Calculated properties

At the PW91 level, BiLiTe₂ [R3̄m] shows an electron band mass of 0.16 m_e.